DFT results

reaction acac* → CH3C(CH)O* + CH3CO* on Ir(100), acac: acetylacetonate; r²SCAN+rVV10//rev-vdW-DF2 (remark: not checked against measurements); surface reaction energy ΔE, each adsorbate in its own cell -0.91 eV